compound & space group & case & functional & remark & result \\
\hline
GeO$_8$Sr$_6$ & Fm-3m & p-type carriers & r2SCAN + spin-orbit coupling & - & Seebeck coefficient at 900 K (doping 1e+18 per cm³) 812 μV/K; Seebeck coefficient at 900 K (doping 1e+19 per cm³) 613 μV/K; Seebeck coefficient at 900 K (doping 1e+20 per cm³) 415 μV/K; Seebeck coefficient at 900 K (doping 1e+21 per cm³) 217 μV/K \\
YAB (YAl3(BO3)4) & R32 & - & r2SCAN meta-GGA & - & vibrational free energy (50 K) 109 meV/atom; vibrational free energy (100 K) 109 meV/atom; vibrational free energy (200 K) 104 meV/atom; vibrational free energy (298 K) 95 meV/atom; vibrational free energy (600 K) 39 meV/atom; vibrational free energy (1000 K) -85 meV/atom \\
CdMg$_3$Te$_4$ & P-43m & p-type carriers & r2SCAN + spin-orbit coupling & - & Seebeck coefficient at 600 K (doping 1e+18 per cm³) 631 μV/K; Seebeck coefficient at 600 K (doping 1e+19 per cm³) 434 μV/K; Seebeck coefficient at 600 K (doping 1e+20 per cm³) 242 μV/K; Seebeck coefficient at 600 K (doping 1e+21 per cm³) 95 μV/K \\
Ba$_2$CuO$_7$Si$_2$ & P-42$_1$m & - & r2SCAN meta-GGA & without LO-TO splitting & highest zone-center phonon frequency 994 cm-1 \\
B$_2$GdNa$_3$O$_6$ & P2$_1$/c & - & r2SCAN meta-GGA & - & highest phonon frequency 1398 cm-1; highest longitudinal phonon frequency at gamma 1398 cm-1; mean phonon frequency 439 cm-1; Debye temperature of the mean phonon frequency 843 K; widest phonon gap 247 cm-1; zero point energy 81.7 meV/atom \\
ZnC4N2H4I2 & P21/m & electrons & r2SCAN + spin-orbit coupling & - & Seebeck coefficient at 600 K (doping 1e+18 per cm³) -735 μV/K; Seebeck coefficient at 600 K (doping 1e+19 per cm³) -537 μV/K; Seebeck coefficient at 600 K (doping 1e+20 per cm³) -338 μV/K; Seebeck coefficient at 600 K (doping 1e+21 per cm³) -138 μV/K \\
Se$_2$SrTe & Pm & p-type carriers & HSE06 + spin-orbit coupling & - & highest power factor over relaxation time (300 K) 5.1 ×10¹⁰ W/(m K² s); highest power factor over relaxation time (600 K) 14 ×10¹⁰ W/(m K² s); highest power factor over relaxation time (900 K) 22 ×10¹⁰ W/(m K² s) \\
indium(III) arsenide & - & - & r2SCAN + spin-orbit coupling & The undoped crystal's own electrons and holes change the coefficient by 10 μV/K or more up to 10¹⁹ per cm³ at 300 K, up to 10¹⁹ at 600 K and up to 10²⁰ at 900 K, and the second set's often at heavier doping and lower temperature too. Those values, of which some even have their sign reversed, hang on the gap, and on giving electrons and holes the same relaxation time. r2SCAN usually makes a gap too narrow. HSE06 gives these bands a gap of 0.32 eV & undoped Seebeck coefficient with scattering by density of states (300 K) -55 μV/K; undoped Seebeck coefficient with scattering by density of states (600 K) -18 μV/K; undoped Seebeck coefficient with scattering by density of states (900 K) -13 μV/K \\
barium dihydride & Pnma & electron transport & HSE06 + spin-orbit coupling & - & highest power factor over relaxation time (300 K) 13 ×10¹⁰ W/(m K² s); highest power factor over relaxation time (600 K) 36 ×10¹⁰ W/(m K² s); highest power factor over relaxation time (900 K) 60 ×10¹⁰ W/(m K² s) \\
Li7TaO6 & R3 & - & r2SCAN meta-GGA & - & elastic constant (C11) 173 GPa; elastic constant (C12) 62.8 GPa; elastic constant (C13) 66.7 GPa; elastic constant (C33) 194 GPa; elastic constant (C44) 82.0 GPa; elastic constant (C14) 9.5 GPa \\
hexagonal GaMnPt & - & - & DFT (PBEsol) & - & phonon-limited resistivity at 300 K 13.0 μΩ cm \\
As$_4$Hf$_2$Pd$_4$Ti & Pm & electron transport & r2SCAN + spin-orbit coupling & The undoped crystal's own electrons and holes change the coefficient by 10 μV/K or more up to 10²⁰ per cm³ at 300 K, up to 10²¹ at 600 K and up to 10²¹ at 900 K, and the second set's often at heavier doping and lower temperature too. Those values, of which some even have their sign reversed, hang on the overlap, and on giving electrons and holes the same relaxation time. r2SCAN can close a real gap. HSE06 gives these bands no gap & Seebeck coefficient at 300 K (doping 1e+18 per cm³) 4 μV/K; Seebeck coefficient at 300 K (doping 1e+19 per cm³) 2 μV/K; Seebeck coefficient at 300 K (doping 1e+20 per cm³) -11 μV/K; Seebeck coefficient at 300 K (doping 1e+21 per cm³) -39 μV/K \\
AsCV$_2$ & P6$_3$/mmc & - & r2SCAN meta-GGA & - & highest phonon energy 80 meV \\
Cs2MnSnTe4 & Fddd & - & r2SCAN+rVV10 & - & rms displacement along one axis at 0 K (Cs) 0.055 Å; rms displacement along one axis at 0 K (Mn) 0.055 Å; rms displacement along one axis at 0 K (Sn) 0.043 Å; rms displacement along one axis at 0 K (Te) 0.048 Å \\
AlK$_2$LiP$_2$ & Ibam & - & r2SCAN meta-GGA & - & rms displacement along one axis at 298 K (K) 0.131 Å; rms displacement along one axis at 298 K (Li) 0.130 Å; rms displacement along one axis at 298 K (Al) 0.094 Å; rms displacement along one axis at 298 K (P) 0.099 Å \\
Rb2CuBr2Cl2 & Cmce & - & r2SCAN+rVV10 & - & energy above hull 0.0 meV/atom; cohesive energy 3.16 eV/atom; density 3.75 g/cm³ \\